{"formula": "TlKSrO2", "sg": "C2/m, no. 12", "xc": "HSE06+D3(BJ)", "volume [A^3/atom]": 20}